Computed values

* 2D heterojunction of monolayer GaSe and polar α-In2Se3-structured monolayer Al2Se3, 1×1-on-1×1 heterostructure, misfit strain in the polar layer, its tetrahedral side in contact, its dipole directed toward GaSe: HSE06 on r²SCAN+rVV10 geometries (remark: not checked against measurements) VB maximum at 0.24 of the Γ-to-M segment (upper vacuum level set to zero) -5.215 eV, fraction of the VBM state localized on layer 1 from the bottom 100 %, fraction of the VBM state localized on layer 2 from the bottom 0.00 %, conduction band edge at Γ with respect to the vacuum level above the slab -3.363 eV, fraction of the CBM probability density in layer 1 from the bottom 7 %, fraction of the CBM probability density in layer 2 from the bottom 93 %